CrAs2O7 [P-1] / r2SCAN / formation enthalpy -1.49 eV atom⁻¹